Crystal; Symmetry; Functional; V/N [Å3/atom]
Sr3Zn6Ga3Pb2Ge; Fmm2; DFT (PBEsol); 22
ordered Hf0.5Ti0.5Si; C2, no. 5; r2SCAN meta-GGA; 16
CrBO4; I-4, no. 82; MS1; 13
CsTlF2; C2/m, no. 12; r2SCAN meta-GGA; 25